Calculated properties

Compound	System	Functional	Remark	Stable charge with the Fermi level at the VBM of amorphous InGaZnO4 [e]
an O vacancy with 2 N in place of 2 O beside it near the interface of amorphous SiO2 on amorphous InGaZnO4 (model 2)	1.3 Å into the amorphous InGaZnO4 from interface 2	HISS	one site in one model; shallow levels aren't counted; the defect moves or rebonds away from this site; includes a wider rearrangement of the stack; a more oxidized form may be more stable	6